Computed values

Within r²SCAN+rVV10, C6H7N3O3 in #19 is found to have a formation enthalpy of -0.12 eV atom⁻¹.